First-principles data

Crystal  Symmetry  System  Theory  Remark  Result
CrNi7  P-6m2, #187  Ag dopant on a Ni site (site 1 of 3), 1 of 21 replaced  r2SCAN meta-GGA  -  density of states within about 0.4 eV of the Fermi level 1.267 states/eV per atom; spin polarisation near the Fermi level -28.94 %; largest spin moment on one atom 2.720 μB
TiCoPtGa  I-4m2, #119  -  GGA-PBEsol  -  bulk modulus 211 GPa
Sr2Ag4SnGe3  P-4m2  neutral Ge-on-Ag antisite (site 3 of 3), 30-atom cell  r2SCAN meta-GGA  -  mean outward shift of the defect site's first shell of neighbours -0.018 Å; largest shift of a host atom 0.062 Å
trigonal Na3InCl6  -  -  GW (G₀W₀@PBE)  -  computed smallest direct gap 6.618 eV
Al4Ga3B3P8As2  Cm  -  HSE06 hybrid DFT  -  computed band gap 1.3 eV
Cd2HgSe2Te (010) surface  Cm, #8  slab thickness = 8.8 Å  HSE06 hybrid DFT  -  electron affinity 4.1 eV
In6TeS3Se2  Cm  sheet, 2 layers  DFT-LDA  doubtful  ionization potential 5.9 eV
Hg6Zn3TeS5Se3  Cm  far pair  r2SCAN meta-GGA  doubtful: the reference from which the result counts may be unsound  interaction energy of the pair (negative for attraction) -0.167 eV
Zr3IrRh2Zn3  P31m, #157  neutral missing Rh atom, 27-atom supercell, elemental reference states  HSE06 hybrid DFT  doubtful: it includes the strain energy of another functional's geometry  defect formation energy 2.9 eV
BaAg2GeS4 (001) surface  I222, #23  slab thickness = 11.9 Å  GGA-PBEsol  -  ionization potential 5.0 eV
Pd8SbTe2  -  slab model of the (100) surface, film thickness ~7 Å, plane indexed on the ordered lattice, Se replacing the outermost Te atoms  GGA-PBEsol  -  density of states within about 0.2 eV of the Fermi level 0.429 states/eV per atom
Sr2Sc2O5 (010) surface  C2/m, #12  slab thickness = 6.2 Å  HISS  -  electron affinity 1.0 eV
Pb3S2I2  -  slab model of the (110) surface, film thickness ~12 Å, plane indexed on the ordered lattice, Sr replacing the outermost Pb atoms  r2SCAN meta-GGA  -  ionization potential 5.8 eV
HfNb2TiO8  C2, #5  -  r2SCAN meta-GGA  -  density of states within about 0.4 eV of the Fermi level 0.343 states/eV per atom; largest spin moment on one atom 0.672 μB
NaYTl2Cl6 (11-20) surface  R-3, #148  slab thickness = 7.5 Å  r2SCAN meta-GGA  -  electron affinity 2.7 eV
MgZn3Se3Te  R3m, #160  -  GGA-PBEsol  -  bulk modulus 55 GPa